TaNbC<sub>2</sub> (No. 166), (11-20) surface, 9.5 Å thick layer
functional: PBE
workfunction: 3.90 eV